DFT results

α-cristobalite SiO2(101) with 4.9 single silanols per nm², band of the C-C stretch of CH bonded to two C and Hf (mixed with the bend of CH bonded to two C and Hf; C-C stretch of CH3 bonded to C; the higher in wavenumber of 2 such; one mode per cell) at the reacting site after the step O-H* + Hf(MeCp)2Me(OMe) → O-Hf(MeCp)Me(OMe)* + MeCpH, 1.6 nm² cell by PBEsol (remark: such values missed their lab check in r2SCAN+rVV10; the product may have lower forms) -> harmonic frequency 1494 cm⁻¹